Calculated properties

formula	space group	case	theory	V/N [A^3/atom]
LiAlSiGeO6	P2	+1% biaxial strain in the (010) plane	hybrid DFT (HSE06)	13.9
VHf<sub>2</sub>Si<sub>2</sub>Ge	No. 65	-	r²SCAN+SOC	16.2
VWS3Se	No. 156	at 6 GPa	r²SCAN+D3(BJ)-ATM	16.8
BiTiBaNaO6	#216	+0.5% (001) biaxial strain	SevenNet-0+D3(BJ) (machine-learned potential)	13.7